ordered Sn0.375Ge0.625 (P-43m, No. 215)
functional: DFT (PBEsol)
volume: 27.2 Å³/atom

SrHgC2O6 (R-3)
functional: DFT (PBEsol)
mean electron effective mass: 0.86 m_e

ordered BaSe0.25Te0.75 (Pmmm, No. 47)
functional: mTASK
hole mass (harmonic mean over directions): 0.574 m_e

K2FeGeTe4 (I-42m)
functional: DFT (r2SCAN)
formation energy: -0.59 eV/atom